the reaction SiF2* → SiF* + F* on Mo(110) precovered with 10.7 O per nm², 1.12 nm² cell / RPBE//rev-vdW-DF2 (remark: the layer has a lower arrangement that the search missed; the layer rearranges into a higher form than its reference, and a lower one may exist; any barrier to entering the layer is left out) / transition-state energy relative to the gas-phase reactant -0.19 eV
Si2H6* dissociation into SiH3SiH2* + H* on the Ru(0001) surface at an acac coverage of 1.9 nm⁻², 1.59 nm² cell, acac: acetylacetonate / rev-vdW-DF2 (remark: this method missed its lab check on clean surfaces' barriers) / transition-state energy relative to the gas-phase reactant -4.63 eV
the reaction Rh(acac)3* → Rh(CH3C(O)CHC(CH2)O)(acac)2* + H* on Rh(111) precovered with 23.5 B per nm², 1.57 nm² cell, acac: acetylacetonate / rev-vdW-DF2 (remark: this method missed its lab check on clean surfaces' barriers; the layer has a lower arrangement that the search missed; the surface itself rearranges; the search may have missed a lower arrangement of the layer) / transition-state energy relative to the gas-phase reactant -0.66 eV